DFT results

DFT (r2SCAN) gives VW2Ge2Si4 in C2/m an average V-site bond length (10 nearest neighbors) of 2.610 angstrom.
DFT (PBE) predicts that VCoPt2Si4 in Pm has an average V-site bond length (10 nearest neighbors) of 2.661 angstrom.
DFT (PBEsol) predicts that ZrV3Si8 in Cm has an average V-site bond length (10 nearest neighbors) of 2.600 angstrom.